Simulation summary

According to PBEsol, zinc-blende HgSe (+2.4% biaxial strain parallel to (111), zero out-of-plane strain) has an E(ε) − E(0) of 11.22 meV/atom and an average in-plane stress (tensile positive) of 2.535 GPa.
According to PBE, rock-salt SiC has a N(E) within ~0.2 eV of E$_F$ of 0.151 states/eV per atom, a Fermi-surface average of v$_F$ of 4.964 10⁵ m/s and an energy relative to the P63mc phase of 736.1 meV/atom.